DFT results

gas-phase reaction SiH2(NH3) → SiH2 + NH3 by PBE0-D3(BJ) => length of the Si-N bond to the dissociating ligand before dissociation 2.035 Å, total Mayer-Wiberg bond order to the leaving ligand 0.56, relaxed bond stiffness (inverse compliance) of the bond being cleaved 114 N/m, sum of Bader atomic charges over the leaving ligand in the reactant 0.05 e, vertical electronic dissociation energy (unrelaxed fragments) 137 kJ mol⁻¹